Computed values

Calculations on the reaction Nb-O + HBr → Nb-Br + H-O of one molecule with one Nb-O bond in amorphous Nb2O5 (at one 1.91 Å bond picked as typical, with the attacked Nb bonded to 5 O, and the leaving O to 2 Nb at an angle of 151° to the bond) with r²SCAN+rVV10 (remark: a learned potential made the glass; other bonds change too; the molecule splits at another bond first; the attacked bond doesn't fully break) yield a ZPVE contribution to the reaction energy ΔE_r (w.r.t. the gas-phase reactant and guest-free glass) of 0.15 eV.

With harmonic transition-state theory on optB88-vdW//rev-vdW-DF2, we obtain for the step HI* + O* → OH* + I* on Si-terminated HfSi(210) with axes ordered b < c < a (remark: the same calculation in rev-vdW-DF2 missed its lab check on barriers) a base-10 logarithm of the per-site forward rate constant in s⁻¹ at 200 °C and unit coverages of 9.8, a base-10 logarithm of the per-site forward rate constant in s⁻¹ at 300 °C and unit coverages of 10.3, a base-10 logarithm of the per-site forward rate constant in s⁻¹ at 400 °C and unit coverages of 10.7 and a log10(k_rev/s⁻¹) at 300 °C, per site at unit coverages of 4.7.

Calculations on O interstitial near the amorphous SiO2/amorphous InGaZnO4 interface (1.8 Å into the amorphous SiO2 from interface 1, bonded to 2 Si at charge +2, bonded to 2 Si at charge -2, Fermi level at the VBM of amorphous InGaZnO4, against O2 molecules) with HISS (remark: one site in one model; includes a wider rearrangement of the stack; the defect moves or rebonds away from this site; not converged with the cell's size; not checked against measurements) yield a formation energy, charge state +1 of 0.42 eV.

With G0W0@ωB97X-D3(BJ)//ωB97X-D3(BJ), we obtain for gaseous BCl2(dmp) (name: dichloro(3-dimethylaminopropyl)borane) a binding energy of the occupied level numbered 13 from the HOMO, degenerate sets counted once of 15.4 eV, a binding energy of the occupied level numbered 14 from the HOMO, degenerate sets counted once of 16.1 eV, a binding energy of the occupied level numbered 15 from the HOMO, degenerate sets counted once of 16.8 eV, a binding energy of the occupied level numbered 16 from the HOMO, degenerate sets counted once of 17.4 eV, a binding energy of the occupied level numbered 17 from the HOMO, degenerate sets counted once of 18.2 eV and a binding energy of the occupied level numbered 18 from the HOMO, degenerate sets counted once of 19.6 eV.

Calculations on an ordered monolayer of the carboxylic acid C13H26O2 (R-COOH → RCOO* + H*, R = dodecyl, H* on a surface anion) on clean rutile SnO2 (110) surface (coverage 2.33 molecules nm⁻², 1 per surface cell) with rev-vdW-DF2 (remark: this kind of calculation missed its lab check; sensitive to the slab's thickness) yield a ML thickness (top atom of uncoated substrate to top atom of film, leaving out H) of 8.1 Å.

Calculations on single Cd atom on freestanding 1T-SnS2 monolayer with two S vacancies at nearest sites on opposite faces (adsorption configuration, supercell of 46 atoms excluding the adatom) with r²SCAN+rVV10 yield a HOMO energy referenced to vacuum at the atom-bearing face of -5.78 eV and a lowest unoccupied level relative to vacuum on the atom side of -4.84 eV.

With binary-encounter-Bethe (BEB) theory on Hartree-Fock orbitals with an ωB97M-V threshold, we obtain for gaseous AlMe(O2CH) (name: (formato)(methyl)aluminium) (remark: this method missed its lab check) a peak electron-impact TICS of 10.1 Å².

Calculations on the reaction Sn-O + H2 → Sn-H + H-O of one molecule with one Sn-O bond in a-ZnSnO3 (single representative site, r(Sn–O) = 2.18 Å, 6 O on the attacked Sn, 1 Zn + 2 Sn on the leaving O, angles to the bond 96°/118°) with r²SCAN+rVV10 (remark: a learned potential made the glass; reducing the cations instead may be far more favourable; the molecule falls apart with no barrier) yield a ZPVE contribution to the reaction energy ΔE_r (w.r.t. the gas-phase reactant and guest-free glass) of 0.27 eV.

Calculations on a Zn atom (neighbours O at 1.86 and 1.86 Å; H at 1.58 Å; nearest metal Zn at 2.99 Å; 1.58 Å from the defect) at an O vacancy holding one H (charge +1; as H on metal; the missing O was bonded to 1 Ga and 3 Zn; nearest metals Zn at 1.7 Å, Zn at 2.1 Å, Ga at 2.7 Å, Zn at 2.7 Å and Ga at 3.5 Å) in amorphous indium gallium zinc oxide with an atomic ratio of In:Ga:Zn = 1:3:6 with r2SCAN meta-GGA (remark: not checked against measurements; a learned potential made the glass; without the cell's charged background, about 0.2 eV higher per unit of positive charge; with the core hole its sign may differ) yield an initial-state Zn 1s core-level shift (CLS) from the mean Zn binding energy in the defect-free film of 1.09 eV and an initial-state Zn 1s core-level shift (CLS) from the same atom's binding energy in the pristine structure of 0.42 eV.

With r2SCAN meta-GGA, we obtain for Mn diffusion along the Σ13 (510)[001] symmetric tilt grain boundary in fcc Cu (remark: this method missed its lab check) a [001] diffusion activation energy, migration plus any defect formation of 1.32 eV, a [1-50] diffusion activation energy, migration plus any defect formation of 2.08 eV, an activation energy in the easiest direction minus the bulk value of -0.57 eV and a minimum Q_gb plus segregation energy, relative to lattice diffusion of -1.18 eV.

Calculations on the gas-phase dissociative electron attachment e⁻ + GaMe3(PH3) → GaMe2(PH3)⁻ (as loosely held pieces) + CH3 with B2GP-PLYP-D3(BJ)//ωB97X-D3(BJ) (remark: not checked against measurements) yield a thermochemical onset at 0 K of 2.46 eV.

With r²SCAN+rVV10 on rev-vdW-DF2 geometries, we obtain for an ordered monolayer of the phosphonic acid C7H9O3P (R-PO(OH)2 → RPO3H* + ½ H2, R = benzyl) on bare Al(111) (remark: not checked against measurements; a thicker slab binds a little more weakly; a small difference, which magnifies errors) a grafting energy per additional molecule between grafting densities of 3.63 and 4.15 nm⁻² (negative = favourable) of -2.3 eV and a grafting energy per additional molecule between grafting densities of 4.15 and 4.84 nm⁻² (negative = favourable) of -2.2 eV.

With ωB97M-V//ωB97X-D3(BJ), we obtain for the gas-phase dissociation BMe2(dmp)⁺ → BMe(dmp) + CH3⁺ (dmp: 3-dimethylaminopropyl) (remark: not checked against measurements) an E_diss at 0 K of 6.07 eV.

With r²SCAN on HSE06 geometries, we obtain for a substitutional manganese impurity at the gallium site complexed with a native nitrogen interstitial in GaN (charge q = -1, electron spin 2, symmetry ≈ Cs) a total gallium spin population of 0.10 electrons, a total manganese spin population of 3.81 electrons and a total nitrogen spin population of 0.09 electrons.

Calculations on the surface reaction CH3CH2OH_ads → CH3CH2O_ads + H_ads on Mo(110) with 1.8 × 10¹⁴ cm⁻² of preadsorbed CH2CHCHCH2 (A = 1.12 nm²) with optB88-vdW//rev-vdW-DF2 (remark: not checked against measurements; the layer has a lower arrangement that the search missed) yield a reaction energy with each species adsorbed separately of -1.68 eV.

Calculations on Mn on Si's site in zinc-blende SiGe (F-43m) (an ordered alloy, charge -1, spin 2, about Cs symmetry, nucleus: Si with 4 Ge at 2.39 to 2.41 Å, 3.94 Å from the atom with the most spin, mean of 2 alike) with r²SCAN on HSE06 geometries (remark: may be spin-contaminated; the isotropic part lacks core polarization) yield a ²⁹Si isotropic hyperfine coupling constant of -4.56 MHz and an A_dip(²⁹Si) (A∥ = A_iso + 2A_dip) of 0.19 MHz.